Simulation summary

[PBEsol] orthorhombic perovskite barium titanate: relative energy E_rel (reference: P4mm structure) = -0.99 meV/atom